{"formula": "gaseous BCl2(NC4H8)⁻", "case": "doublet, anion of: dichloro(pyrrolidino)borane", "xc": "ωB97X-D3(BJ)", "remark": "the ion is at best metastable", "distance from central B to ligand Cl [Å]": 1.873, "internuclear separation R(B–N) [Å]": 1.474, "angle Cl-B-Cl [°]": 111, "bond angle ∠(Cl–B–N) [°]": 113}